DFT results

| formula | space group | system | functional | formation energy [eV per atom] |
|---|---|---|---|---|
| Ba2ZnN2 | I4/mmm | - | r²SCAN | -0.61 |
| triclinic CsGeTaSe3S2 | P-1 | no spin | r²SCAN | -0.94 |